crystal  symmetry  theory  theoretical band gap [eV]
orthorhombic Sc2TeS2  Fdd2  HSE06  1.3